DFT results

* amorphous In-Ga-O with In:Ga = 2:1, O atom (bonded to 2 In and 1 Ga; 2.14 Å from the defect) at an O vacancy (charge +2; the missing O was bonded to 2 In and 1 Ga; nearest metals Ga at 2.0 Å, In at 2.0 Å, In at 2.5 Å, In at 3.4 Å and In at 3.4 Å): DFT-r2SCAN (remark: not checked against measurements; a learned potential made the glass; without the cell's charged background, about 0.2 eV higher per unit of positive charge; with the core hole its sign may differ) ΔE$_B$(O 1s, initial state) with respect to the pristine-film O average 0.20 eV, defect-induced initial-state shift in the O 1s binding energy of the same atom 0.89 eV
* amorphous InGaZnO_x (In/Ga/Zn molar ratio 1/4/1), O atom (bonded to 2 Ga and 1 Zn; to 2 Ga and 2 Zn without the defect; 3.04 Å from the defect) at an O vacancy holding one H (charge -1; as H on metal; the missing O was bonded to 1 In, 1 Ga and 1 Zn; nearest metals Zn at 2.2 Å, Ga at 2.2 Å, In at 2.5 Å, Ga at 2.8 Å and Zn at 3.1 Å): DFT-r2SCAN (remark: not checked against measurements; a learned potential made the glass; it may ionize in a larger cell; metals trap two of the electrons, and in HSE06 such forms are almost never as stable as charge +1; without the cell's charged background, about 0.2 eV higher per unit of positive charge; with the core hole its sign may differ) ΔE$_B$(O 1s, initial state) with respect to the pristine-film O average 0.29 eV, defect-induced initial-state shift in the O 1s binding energy of the same atom -0.06 eV
* amorphous InGaZnO_x (In/Ga/Zn molar ratio 5/1/6), O atom (bonded to 2 In and 2 Zn; 2.67 Å from the defect) at interstitial H (charge -1; as H on metal; nearest metals Zn at 1.6 Å, In at 2.0 Å, Zn at 2.4 Å, Zn at 2.6 Å and Zn at 3.2 Å): DFT-r2SCAN (remark: not checked against measurements; a learned potential made the glass; usually not the lowest form at this charge; includes a lasting rearrangement of the glass; without the cell's charged background, about 0.2 eV higher per unit of positive charge; with the core hole its sign may differ) ΔE$_B$(O 1s, initial state) with respect to the pristine-film O average 0.32 eV, defect-induced initial-state shift in the O 1s binding energy of the same atom -0.10 eV
* amorphous InGaZnO_x (In/Ga/Zn molar ratio 3/1/1), O atom (bonded to 3 In; 2.60 Å from the defect) at an O vacancy (charge +2; the missing O was bonded to 1 In and 2 Ga; nearest metals Ga at 2.1 Å, Ga at 2.2 Å, In at 2.8 Å, In at 3.4 Å and In at 3.5 Å): DFT-r2SCAN (remark: not checked against measurements; a learned potential made the glass; without the cell's charged background, about 0.2 eV higher per unit of positive charge; with the core hole its sign may differ) ΔE$_B$(O 1s, initial state) with respect to the pristine-film O average -0.67 eV, defect-induced initial-state shift in the O 1s binding energy of the same atom 0.26 eV
* amorphous InGaZnO_x (In/Ga/Zn molar ratio 3/2/1), O atom (bonded to 2 In and 2 Ga; 3.49 Å from the defect) at an O vacancy with one H 2.0 Å away (charge -1; as H on metal; the missing O was bonded to 3 In and 1 Ga; the metals nearest to the vacant site are Ga at 1.8 Å, In at 1.8 Å, In at 2.2 Å, In at 2.4 Å and Ga at 3.8 Å): DFT-r2SCAN (remark: not checked against measurements; a learned potential made the glass; it may ionize in a larger cell; metals trap two of the electrons, and in HSE06 such forms are almost never as stable as charge +1; without the cell's charged background, about 0.2 eV higher per unit of positive charge; with the core hole its sign may differ) ΔE$_B$(O 1s, initial state) with respect to the pristine-film O average 0.32 eV, defect-induced initial-state shift in the O 1s binding energy of the same atom -0.05 eV
* amorphous In-Ga oxide (In:Ga = 1:5), O atom (bonded to 3 Ga; 2.94 Å from the defect) at interstitial H (charge -1; as H on metal; nearest metals Ga at 1.6 Å, In at 2.1 Å, Ga at 3.0 Å, Ga at 3.0 Å and Ga at 3.3 Å): DFT-r2SCAN (remark: not checked against measurements; a learned potential made the glass; usually not the lowest form at this charge; without the cell's charged background, about 0.2 eV higher per unit of positive charge; with the core hole its sign may differ) ΔE$_B$(O 1s, initial state) with respect to the pristine-film O average -0.29 eV, defect-induced initial-state shift in the O 1s binding energy of the same atom -0.27 eV
* amorphous InGaZnO_x (In/Ga/Zn molar ratio 3/1/2), O atom (bonded to 3 In and 1 Ga; 3.10 Å from the defect) at an O vacancy (charge 0; the missing O was bonded to 1 In and 2 Zn; nearest metals Zn at 1.7 Å, Zn at 1.8 Å, In at 1.8 Å, In at 3.2 Å and Ga at 3.5 Å): DFT-r2SCAN (remark: not checked against measurements; a learned potential made the glass; with the core hole its sign may differ) ΔE$_B$(O 1s, initial state) with respect to the pristine-film O average 0.32 eV, defect-induced initial-state shift in the O 1s binding energy of the same atom -0.09 eV
* amorphous In-Ga-O with In:Ga = 1:2, O atom (bonded to 1 In and 2 Ga; 1.80 Å from the defect) at interstitial H (charge +1; as a hydroxyl; nearest metals Ga at 2.4 Å, Ga at 2.5 Å, In at 2.5 Å, Ga at 2.6 Å and In at 2.8 Å): DFT-r2SCAN (remark: not checked against measurements; a learned potential made the glass; without the cell's charged background, about 0.2 eV higher per unit of positive charge; with the core hole its sign may differ) ΔE$_B$(O 1s, initial state) with respect to the pristine-film O average 0.17 eV, defect-induced initial-state shift in the O 1s binding energy of the same atom 0.41 eV